Computed values

r2SCAN predicts that LiAl2H (space group P4/nmm) has a net magnetic moment μ of 0.00 Bohr magnetons per atom.

r2SCAN predicts that Nb2CS2 (space group R-3m) has a calculated density of 5.28 g cm⁻³, a cohesive energy E_c of 6.28 eV per atom and an electronic density of states at the Fermi level N(E_F) of 0.162 per eV per atom.

r2SCAN+rVV10 predicts that RbNbSe2S (space group Cmc21) has an enthalpy of formation of -1.17 eV per atom.

HSE06+D3 gives MoTeBr (space group P-1) an enthalpy of formation of -0.41 eV per atom.